Calculated properties

PBEsol ΔSCF on r2SCAN+rVV10 geometries gives a surface Hf atom (bonded to 4 O, and to Br of the adsorbate; 0.8 Å below the adsorbate-free surface's top heavy atom) beside reacted HBr (split into Br (on Hf) and H (on O)) on bare monoclinic HfO2(001) (coverage 0.95 per nm²) (remark: its lab check passed, but had no case like this; the surface is metastable, as it has a lower form; other products may be lower; less sure for a transition metal in a compound) a core-level Hf 4f7/2 binding-energy shift (relative to the substrate's own line) of -0.04 eV.